{"compound": "α-cristobalite SiO₂(101) slab with single (Q3) silanols at a coverage of 4.9 nm⁻²", "system": "surface O atom (bonded to Si, and to Hf of the adsorbate; 0.3 Å below the adsorbate-free surface's top heavy atom) beside the adsorbed product of the step O-HfCl3* + glycol → O-HfCl2(OCH2CH2OH)* + HCl (earlier: HfCl4 binds at O-H and loses Cl as HCl), coverage 0.61 per nm²", "method": "PBEsol ΔSCF on r2SCAN+rVV10 geometries", "remark": "its lab check passed, but had no case like this; the product may have lower forms", "O 1s BE (vs. E_vac of the adsorbate-free surface, one-point calibration to experiment) [eV]": 537.07, "XPS chemical shift of O 1s from the substrate component [eV]": -0.87}
{"compound": "surface-hydroxylated (0001) α-Al₂O₃ (areal density of bridging OH = 15.3 nm⁻²)", "system": "O atom (in Cl3HMoO; bonded to H and Mo; accepting an H bond from O) of the adsorbed product of the step O-MoCl4* + H2O → O-MoCl3(OH)* + HCl (earlier: MoCl5 binds at O-H and loses Cl as HCl), coverage 0.73 per nm²", "method": "r2SCAN ΔSCF on r2SCAN+rVV10 geometries", "remark": "its lab check passed, but had no case like this; the product may have lower forms", "O 1s BE (vs. E_vac of the adsorbate-free surface, one-point calibration to experiment) [eV]": 535.69, "XPS chemical shift of O 1s from the substrate component [eV]": 1.45, "O 1s CLS in the initial-state approximation, relative to the substrate peak [eV]": 1.57, "relaxation contribution to the O 1s chemical shift with respect to the substrate peak [eV]": -0.12}
{"compound": "bare m-HfO₂(1̄11) surface", "system": "surface O atom (bonded to 2 Hf, and to B of the adsorbate; level with the adsorbate-free surface's top heavy atom) beside reacted B2H6 (rearranged), coverage 0.76 per nm²", "method": "r2SCAN ΔSCF on r2SCAN+rVV10 geometries", "remark": "its lab check passed, but had no case like this; other products may be lower", "O 1s BE (vs. E_vac of the adsorbate-free surface, one-point calibration to experiment) [eV]": 536.20, "XPS chemical shift of O 1s from the substrate component [eV]": 0.71, "O 1s CLS in the initial-state approximation, relative to the substrate peak [eV]": 0.01, "relaxation contribution to the O 1s chemical shift with respect to the substrate peak [eV]": 0.70}
{"compound": "bare, unpassivated (110) RuAl", "system": "O atom (bonded to C, and to 2 Al and Ru of the surface) of intact adsorbed acetone, coverage 1.00 per nm²", "method": "r2SCAN ΔSCF on r2SCAN+rVV10 geometries", "remark": "its lab check passed, but had no case like this", "EB(O 1s) (EF = 0, calibrated to one experimental line) [eV]": 531.75}
{"compound": "p(2×2) asymmetric-dimer reconstruction of clean Si(100)", "system": "O atom (bonded to H and C, and to Si of the surface) of intact adsorbed iPrOH, coverage 0.85 per nm²", "method": "HSE06 ΔSCF on r2SCAN+rVV10 geometries", "O 1s BE (vs. E_vac of the adsorbate-free surface, one-point calibration to experiment) [eV]": 539.72}
{"compound": "HfO₂/SiO₂ (both amorphous) between (001)-oriented TiN electrodes with O added at an areal density of 1.7 nm⁻²", "system": "O atom (bonded to 3 Hf at 2.05 to 2.25 Å; 2.9 Å from the defect's centre; 4.3 Å into the amorphous HfO2 from the electrode's outer plane) at interstitial O (2.0 Å into the amorphous HfO2 from the electrode's outer plane) in a stack", "method": "LAK ΔSCF on r2SCAN geometries", "remark": "atoms' shifts narrowly missed their lab check; one small model of the interface; includes a wider rearrangement of the stack; atoms move off their sites; the oxide's binding energies are probably too high", "EB(O 1s) relative to EF, calibrated to one measured peak [eV]": 531.12}
{"compound": "Ir(111), with a quarter layer of O in fcc hollows (2×2)", "system": "O atom (bonded to O, and to 2 Ir of the surface) of intact adsorbed O2, coverage 0.98 per nm²", "method": "r2SCAN ΔSCF on r2SCAN+rVV10 geometries", "EB(O 1s) (EF = 0, calibrated to one experimental line) [eV]": 531.25}
{"compound": "Ru(0001) slab with an ordered (2×2) overlayer of O adatoms in threefold hcp positions (¼ monolayer)", "system": "O atom (bonded to C and Hf; one of 2 alike) of intact adsorbed Hf(OMe)4, coverage 0.99 per nm²", "method": "PBEsol ΔSCF on r2SCAN+rVV10 geometries", "remark": "its lab check passed, but had no case like this", "EB(O 1s) (EF = 0, calibrated to one experimental line) [eV]": 531.16}
{"compound": "non-crystalline InGaZnO₄ carrying 6.9 OH per nm² of surface", "system": "surface O atom (bonded to H and Zn, and to Al of the adsorbate; 1.5 Å below the adsorbate-free surface's top heavy atom) beside reacted AlEt3 (split into C4H10Al (on O) and C2H5 (on Ga)), coverage 0.86 per nm²", "method": "PBEsol ΔSCF on r2SCAN+rVV10 geometries", "remark": "its lab check passed, but had no case like this; one small patch, and a learned potential made the glass; the surface is metastable, as it has a lower form; other products may be lower", "O 1s BE (vs. E_vac of the adsorbate-free surface, one-point calibration to experiment) [eV]": 536.63, "XPS chemical shift of O 1s from the substrate component [eV]": 1.99}
{"compound": "Mo(110), with half a layer of O in threefold hollows (2×1)", "system": "surface O atom (bonded to 3 Mo, and to Al of the adsorbate; 0.2 Å above the adsorbate-free surface's top heavy atom; one of 2 alike) beside reacted AlMe3 (split into C2H6Al (on O) and CH3 (on Mo)), coverage 0.89 per nm²", "method": "PBEsol ΔSCF on r2SCAN+rVV10 geometries", "remark": "its lab check passed, but had no case like this; other products may be lower", "EB(O 1s) (EF = 0, calibrated to one experimental line) [eV]": 531.01}
{"compound": "hydroxylated wurtzite ZnO(10-10), with 3.0 terminal OH, 3.0 bridging OH and 3.0 H2O per nm²", "method": "HSE06 ΔSCF on r2SCAN+rVV10 geometries", "O 1s binding energy (interior line, about 6 Å deep, referenced to the vacuum level, calibrated to one measured line) [eV]": 534.95}
{"compound": "bare Ta(110)", "system": "O atom (in C8H10O2Ru; bonded to C, and to 3 Ta of the surface; one of 2 alike) of the adsorbed product of the step Ru(dmbd)(CO)3 → Ru(dmbd)(CO)2* + CO* (dmbd = 2,3-dimethylbutadiene), coverage 0.81 per nm²", "method": "r2SCAN ΔSCF on r2SCAN+rVV10 geometries", "remark": "its lab check passed, but had no case like this; the product may have lower forms", "EB(O 1s) (EF = 0, calibrated to one experimental line) [eV]": 532.14}
{"compound": "TiO₂(001) (anatase, hydroxylated, terminal OH at 4.7 nm⁻²)", "system": "O atom (bonded to H and C, and to Ti of the surface) of intact adsorbed iPrOH, coverage 0.78 per nm²", "method": "PBEsol ΔSCF on r2SCAN+rVV10 geometries", "remark": "the real surface's full reconstruction is left out", "O 1s BE (vs. E_vac of the adsorbate-free surface, one-point calibration to experiment) [eV]": 538.79, "XPS chemical shift of O 1s from the substrate component [eV]": 3.10}
{"compound": "TiN(001)–amorphous SiO₂–TiN(001) junction with O added at an areal density of 1.7 nm⁻²", "system": "O atom (bonded to 1 Si at 1.60 Å and 1 Ti at 1.88 Å with an angle of 142°; 1.9 Å into the amorphous SiO2 from the electrode's outer plane) in a stack", "method": "PBEsol ΔSCF on r2SCAN geometries", "remark": "atoms' shifts narrowly missed their lab check; one small model of the interface; the oxide's binding energies are probably too high", "EB(O 1s) relative to EF, calibrated to one measured peak [eV]": 530.53}
{"compound": "bare Cu(111) surface", "system": "O atom (bonded to H and C) of intact adsorbed EtCOOH, coverage 1.14 per nm²", "method": "PBEsol ΔSCF on r2SCAN+rVV10 geometries", "remark": "its lab check passed, but had no case like this", "EB(O 1s) (EF = 0, calibrated to one experimental line) [eV]": 533.45}
{"compound": "Y₂O₃(111) (bixbyite, clean surface)", "system": "surface O atom (bonded to H and 3 Y; 0.2 Å above the adsorbate-free surface's top heavy atom) beside reacted acetic acid (split into C2H3O2 (on Y) and H (on O)), coverage 0.52 per nm²", "method": "r2SCAN ΔSCF on r2SCAN+rVV10 geometries", "remark": "its lab check passed, but had no case like this; other products may be lower", "O 1s BE (vs. E_vac of the adsorbate-free surface, one-point calibration to experiment) [eV]": 536.53, "XPS chemical shift of O 1s from the substrate component [eV]": 2.72, "O 1s CLS in the initial-state approximation, relative to the substrate peak [eV]": 1.33, "relaxation contribution to the O 1s chemical shift with respect to the substrate peak [eV]": 1.39}
{"compound": "amorphous SiO2 between TaN(001) electrodes with 4.0 more O per nm²", "system": "O atom (bonded to 2 Si at 1.70 Å and 1 Ta at 2.72 Å; 2.6 Å into the amorphous SiO2 from the electrode's outer plane) in a stack", "method": "PBEsol ΔSCF on r2SCAN geometries", "remark": "atoms' shifts narrowly missed their lab check; one small model of the interface; the oxide's binding energies are probably too high", "EB(O 1s) relative to EF, calibrated to one measured peak [eV]": 532.75}
{"compound": "bare CoSi2(111), ending in a Si-Co-Si trilayer", "system": "O atom (bonded to N, and to Si of the surface) of intact adsorbed NO, coverage 0.91 per nm²", "method": "r2SCAN ΔSCF on r2SCAN+rVV10 geometries", "remark": "its lab check passed, but had no case like this", "EB(O 1s) (EF = 0, calibrated to one experimental line) [eV]": 531.17}
{"compound": "monoclinic ZrO₂(010) slab contacted on both sides by TiN(001), with a surplus of 5.5 O atoms nm⁻²", "system": "O atom (bonded to 1 Ti at 1.93 Å and 2 Zr at 2.04 to 2.17 Å; 1.9 Å into the monoclinic ZrO2(010) from the electrode's outer plane) in a stack", "method": "PBEsol ΔSCF on r2SCAN geometries", "remark": "atoms' shifts narrowly missed their lab check; one small model of the interface; the oxide's binding energies are probably too high", "EB(O 1s) relative to EF, calibrated to one measured peak [eV]": 530.19}
{"compound": "gaseous tetramethoxysilane (Si(OMe)4)", "system": "O atom (bonded to C and Si; one of 4 alike), isolated molecule", "method": "RPBE ΔSCF on r2SCAN+rVV10 geometries", "O 1s binding energy (referenced to the vacuum level, calibrated to one measured line) [eV]": 537.89, "O 1s XPS peak shift in binding energy, referenced to O with 2 bonded H neighbours in H₂O vapour [eV]": -2.01}
{"compound": "amorphous HfO2 between Pt(111) electrodes", "system": "O atom (bonded to 4 Hf at 2.12 to 2.25 Å; 5.2 Å into the amorphous HfO2 from the electrode's outer plane) in a stack", "method": "PBEsol ΔSCF on r2SCAN geometries", "remark": "atoms' shifts narrowly missed their lab check; one small model of the interface; the stack has a lower, rebuilt form; the oxide's binding energies are probably too high", "EB(O 1s) relative to EF, calibrated to one measured peak [eV]": 529.59}
{"compound": "TiN(111) with a mixed O/OH termination (O:OH = 2:1) filling all sites of the next N layer", "system": "surface O atom (bonded to 3 Ti; accepting an H bond from F; 0.1 Å below the adsorbate-free surface's top heavy atom; one of 2 alike) beside reacted hexafluorobutadiene (split into C4HF5 (with H from the slab, with no bond to the surface) and HF (with H from the slab, with no bond to the surface)), coverage 1.08 per nm²", "method": "r2SCAN ΔSCF on r2SCAN+rVV10 geometries", "remark": "its lab check passed, but had no case like this; an idealized termination; other products may be lower", "EB(O 1s) (EF = 0, calibrated to one experimental line) [eV]": 530.21}
{"compound": "bare Al(111) surface", "system": "O atom (bonded to 2 O, and to Al of the surface) of intact adsorbed O3, coverage 0.91 per nm²", "method": "PBEsol ΔSCF on r2SCAN+rVV10 geometries", "remark": "its lab check passed, but had no case like this; at best metastable, as a reacted form is lower", "EB(O 1s) (EF = 0, calibrated to one experimental line) [eV]": 533.50}
{"compound": "amorphous Al₂O₃ on the (001) surface of bixbyite In₂O₃", "system": "mean line of the regular O atoms inside the bixbyite In2O3 in a stack", "method": "PBEsol ΔSCF on HSE06 geometries", "remark": "one small model of the interface", "core-level O 1s binding energy (from the valence band maximum of bixbyite In2O3, calibrated to one measured line) [eV]": 528.20}